Calculated properties

We ran DFT-r2SCAN on yttrium- and titanium-doped Pca2_1 ZrO2 with the two dopants on 6.25% and 3.12% of the cation sites respectively and 1.56% of the O sites vacant for charge compensation (stress-free, one quasi-random Zr29Y2TiO63 cell) and found that its mean strain-clamped static permittivity, electronic plus ionic is 28.2, its static k value along the long a-axis at fixed strain is 22.3, its κ along b (static, fixed strain) is 28.3 and its ε33^S (static, polar axis c) is 33.9.
When the gas-phase dissociation SnH3(NHMe) → SnH3 + NHMe is calculated with CCSD(T)//ωB97X-D3(BJ) (remark: not checked against measurements), the energy required to break the bond at T = 0 K is 2.86 eV.
We ran CCSD(T)//ωB97X-D3(BJ) on the gas-phase ion-pair formation e⁻ + BClI → BCl⁺ + I⁻ + e⁻ (remark: not checked against measurements) and found that its thermodynamic threshold (T = 0 K) is 8.75 eV.
When layered hexagonal GaN co-doped with 12.5 cat% Zn and 12.5 cat% Zr, held flat (stress-free, one quasi-random Ga36Zn6Zr6N48 cell) is calculated with r²SCAN+rVV10, the ECN(N) is 3.6 and the mean bond length around N is 1.975 Å.
We ran DFT-r2SCAN on the H interstitial neighboring Ti replacing Si (H_i–Ti_Si) in beta-Si3N4 (charge 0, Cs symmetry, atom: the defect's H, with 1 N and 1 Ti as neighbours) and found that its Einstein wavenumber ν̃_E in the stiffest direction with the remaining atoms held fixed is 3204 cm⁻¹, its single-atom vibrational frequency along the axis of intermediate stiffness with all other atoms frozen is 1064 cm⁻¹ and its lowest vibrational wavenumber from the single-atom partial Hessian (all other atoms frozen) is 968 cm⁻¹.
When SiFI2* → SiFI* + I* on Ru/Si-terminated RuSi(110) with the CsCl structure is calculated with r²SCAN+rVV10//rev-vdW-DF2 (remark: the same calculation in rev-vdW-DF2 missed its lab check), the forward activation barrier from the adsorbed reactant is 0.35 eV.
We ran PBE0-D3(BJ)/SMD//B3LYP-D4 with no outer waters and a literature proton hydration energy on the aqueous-phase deprotonation reaction [Pd(C2H3N3)(H2O)3]²⁺ → [Pd(C2H3N3)(OH)(H2O)2]⁺ + H⁺ (ligand, in any protonation state: 1,2,4-triazole) (remark: the same calculation in ωB97M-V/SMD missed its lab check; the method's mean absolute error on like measurements is 4.1 log units) and found that its −log Ka at 25 °C is 1.6.
We ran CCSD(T)//ωB97X-D3(BJ) on the gas-phase dissociative electron attachment e⁻ + HfCl2(NH3) → HfCl(NH3)⁻ + Cl (remark: not checked against measurements; a ground state's spin is unsure) and found that its thermodynamic threshold (T = 0 K) is 4.61 eV.
We ran r²SCAN ΔSCF on r²SCAN+rVV10 geometries on a W atom (in Cl4W; bonded to 4 Cl, and to Si and 2 Ni of the surface) of reacted WCl6 (split into Cl4W (on Ni and Si) and 2 × Cl (on Si)) on pristine NiSi(010) in the Pnma setting with b as the smallest lattice parameter (coverage 0.89 per nm²) (remark: its lab check passed, but had no case like this; the thin slab distorts; the surface is metastable, as it has a lower form; its calibration, in a metal, may not carry over; other products may be lower; less sure for a transition metal in a compound) and found that its W 4f7/2 core-level binding energy (CLBE, Fermi-level reference, aligned to one measured peak) is 32.28 eV.
When Si-N bond scission by aqueous HF in SiF3-N(SiH3)2 (a model cluster for Si3N4) (3 further explicit waters, etchant at 1 mol/L, associative path) is calculated with B3LYP-D4/C-PCM (remark: this method missed its lab check; ωB97M-V's Si-N barriers are far below those from measured etch rates), the Gibbs free energy increase at 25 °C between the two points that define the ωB97M-V barrier is 39.7 kJ mol⁻¹.
We ran PBEsol ΔSCF on r²SCAN+rVV10 geometries on a Mo atom (bonded to O and 4 Cl, and to Ni of the surface) of intact adsorbed MoOCl4 on bare NiAl (110) substrate (coverage 1.08 per nm²) (remark: its lab check passed, but had no case like this; may be in another magnetic state; its calibration, in a metal, may not carry over; at best metastable, as a reacted form is lower; less sure for a transition metal in a compound) and found that its Mo 3d5/2 core-level binding energy (CLBE, Fermi-level reference, aligned to one measured peak) is 228.90 eV.
When dissociative electron ionisation of an isolated SiBr molecule (products: Si, Br⁺, 2 e⁻) is calculated with ωB97M-V//ωB97X-D3(BJ) (remark: not checked against measurements), the thermodynamic threshold (T = 0 K) is 15.44 eV.
When a Ga atom (bonded to 4 O at 1.80 to 1.94 Å) in amorphous mixed oxide of indium, gallium and zinc in the atomic proportions 3:1:1 (defect-free, quenched sample 3) is calculated with HSE06 on r²SCAN geometries (remark: such values missed their lab check; a learned potential made the glass), the C_Q(⁷¹Ga) is 20.2 MHz.
When the O atom (of those within 4 Å) whose 1s level changes most at an O vacancy holding one H (charge -1; with two electrons trapped on metals) in amorphous gallium zinc oxide with an atomic Ga:Zn ratio of 1:1 is calculated with r²SCAN ΔSCF (remark: not checked against measurements; a learned potential made the glass; most sites are probably less stable than at charge +1), the intersite spread in the chemical shift of the O 1s photoelectron binding energy (1σ, 6 sites) is 0.61 eV.
When an isolated pair of neutral Mg and Hf atoms (lowest electronic state found, relative to the separate atoms) is calculated with scalar-relativistic PBE0 (remark: not checked against measurements; lacks spin-orbit coupling, which matters here), the pair potential V(r) at r = 0.9 Å is 159.1 eV, the pair potential V(r) at r = 1 Å is 106.5 eV, the pair potential V(r) at r = 1.1 Å is 71.21 eV, the pair potential V(r) at r = 1.2 Å is 47.94 eV, the pair potential V(r) at r = 1.3 Å is 32.76 eV and the pair potential V(r) at r = 1.4 Å is 22.88 eV.
We ran DFT-r2SCAN on wz-AlN with a cation-site Sc concentration of 16.7% ((0001) film at +2% biaxial strain, one quasi-random Al40Sc8N48 cell) (remark: not checked against measurements) and found that its stiffened longitudinal acoustic velocity along c is 9.48 km s⁻¹.
When gaseous GaH2(NMe2) (name: (dimethylamido)dihydridogallium) is calculated with B2GP-PLYP-D3(BJ)//ωB97X-D3(BJ), the ionization energy without geometry relaxation is 8.33 eV.
When P segregant at the O-terminated Rh(111)/SiO2(0001) coincidence interface (SiO2 as α-quartz) (one solute atom per 0.81 nm², matched at 13:4 surface cells, rotated by 13.9°, SiO2 strained by -1.5% and -1.5%) is calculated with DFT-PBEsol (remark: the same calculation in r2SCAN missed its lab check; an idealized interface, with no sites tried inside the SiO2; a lower, rearranged form isn't counted; the fracture surfaces are metastable; the bare oxygen-rich face may have a lower form), the change in ideal work of separation per segregant atom, Rice-Wang thermodynamic model, segregant on the Rh fracture surface (negative if embrittling) is -1.27 eV.
We ran PBEsol on rescaled r²SCAN geometries on O bound to the Cu vacancy in CuAl2 (space group I4/mcm, #140) (O next to 4 Al) (remark: not checked against measurements) and found that its binding energy of interstitial oxygen to the vacancy excluding ZPE (positive for attraction) is 0.11 eV and its vacancy trap binding energy for the oxygen interstitial (attraction positive, r2SCAN ZPVE included) is 0.11 eV.
When the etch step (*Ge)2GeCl2 + HCl(g) → (*Ge)GeCl3 + *GeH (HCl breaking the Ge-Ge back bond; once the site has reacted with 1 Cl2) on Si0.5Ge0.5(100) (2×1) reconstruction with one Cl on each atom of the dimers (at a site where one Ge atom starts bonded to Cl at 2.14, Cl at 2.25, Ge at 2.43, Ge at 2.53 Å, 1.22 nm² cell) is calculated with RPBE//r²SCAN+rVV10 (remark: not checked against measurements; includes the strain of a crowded layer; one random arrangement of the alloy), the energy of adsorption before the reaction step (negative if bound) is -0.14 eV and the reaction energy from the separated reactants to the product is -0.02 eV.
When gaseous CrO2Br⁺ (singlet, cation of: bromodioxochromium) is calculated with r²SCAN-D4//ωB97X-D3(BJ) (remark: a ground state's spin is unsure), the Eel(S = 1) − Eel(S = 0) is 1.11 eV.
When the etch step *PtF3 + *F → PtF4(g) (the Pt is an adatom, and takes F from the terrace) on Pt(111) with 8.4 F per nm² on its terrace (1.07 nm² cell) is calculated with r²SCAN+rVV10 (remark: not checked against measurements; its electronic state is in doubt; the open-shell product is less sure), the overall reaction energy to the desorbed products is 2.32 eV.
When the Ba + O dissociation channel of the isolated BaO molecule is calculated with CCSD(T)//ωB97X-D3(BJ) (remark: not checked against measurements), the energy required to break the bond at T = 0 K is 5.55 eV.
We ran RPBE//r²SCAN+rVV10 on the reaction Mo(CO)5* + H2 → Mo(CO)5(H2) (which leaves the surface) on TiN(111), with a full layer of O in the places of the next N, and H on one O in three, carrying the product of Mo(CO)6 → Mo(CO)5* + CO (0.93 nm² cell) (remark: not checked against measurements; a structure isn't fully relaxed; the precursor's own reaction is doubtful) and found that its overall reaction energy, separated reactants to separated products is -0.54 eV and its desorption energy E_des of the gas-phase product is -0.22 eV.